Simulation summary

Calculations on Ti3Co2Cu [P4/mmm] with HSE06 hybrid DFT yield a calculated E_gap of 0.0 eV.
Calculations on NiSr2H4 [I4/mmm] with SevenNet-l3i5+D3(BJ) (machine-learned potential) yield an E_form of -0.3 eV atom⁻¹.